With DFT-HSE06, we obtain for a complex of a missing N atom and Sc replacing Al in 2H-aluminum nitride an ε(2+/3+) − E_v of 0.57 eV, an E_c − ε(2+/3+) of 5.03 eV, an ε(+/2+) − E_v of 1.01 eV, an E_c − ε(+/2+) of 4.59 eV, an ε(0/+) − E_v of 3.63 eV and an E_c − ε(0/+) of 1.97 eV.